{"compound": "α-cristobalite SiO2(101) with 4.9 single silanols per nm²", "system": "band of the O-H stretch of weakly hydrogen-bonded OH bonded to Si (2 modes per cell) at the reacting site before the step O-HfCl3* + MeNH2 → O-HfCl2(NHMe)* + HCl (earlier: HfCl4 binds at O-H and loses Cl as HCl), 1.6 nm² cell", "method": "PBEsol", "remark": "not checked against measurements", "surface-normal component of the infrared intensity per cell [km/mol]": 140}